According to HSE06+SOC, p-type transport in CaGeF₆ [Fm3̄m] (remark: The holes are so heavy that they may hop rather than move in bands, which the calculation assumes) has a thermopower at 300 K for a doping level of 1e+18 cm⁻³ of 839 μV/K, a thermopower at 300 K for a doping level of 1e+19 cm⁻³ of 640 μV/K, a thermopower at 300 K for a doping level of 1e+20 cm⁻³ of 442 μV/K and a thermopower at 300 K for a doping level of 1e+21 cm⁻³ of 243 μV/K.
At the HSE06+SOC level, p-type transport in Ag₂MgSiS₄ [I4̄2m] shows a thermopower at 300 K for a doping level of 1e+18 cm⁻³ of 610 μV/K, a thermopower at 300 K for a doping level of 1e+19 cm⁻³ of 411 μV/K, a thermopower at 300 K for a doping level of 1e+20 cm⁻³ of 216 μV/K and a thermopower at 300 K for a doping level of 1e+21 cm⁻³ of 82 μV/K.
At the HSE06+SOC level, conduction-band electrons in CdSiN₂ [Pna2₁] shows a thermopower at 300 K for a doping level of 1e+18 cm⁻³ of -356 μV/K, a thermopower at 300 K for a doping level of 1e+19 cm⁻³ of -171 μV/K and a thermopower at 300 K for a doping level of 1e+20 cm⁻³ of -49 μV/K.
At the HSE06+SOC level, electrons in ZnAlON [Pca21] shows a thermopower at 300 K for a doping level of 1e+18 cm⁻³ of -345 μV/K, a thermopower at 300 K for a doping level of 1e+19 cm⁻³ of -161 μV/K and a thermopower at 300 K for a doping level of 1e+20 cm⁻³ of -45 μV/K.